Calculated properties

We ran PBEsol ΔSCF on r2SCAN+rVV10 geometries on a surface Cu atom (bonded to 9 Cu, and to In of the adsorbate; level with the adsorbate-free surface's top heavy atom; one of 3 alike) beside intact adsorbed InCp on Cu(111) (clean surface) (surface coverage 1.14 nm⁻²) (remark: its lab check passed, but had no case like this) and found that its core-level Cu 2p3/2 binding energy (from the Fermi level, calibrated to one measured line) is 932.86 eV and its core-level Cu 2p3/2 binding-energy shift (relative to the substrate's own line) is 0.05 eV.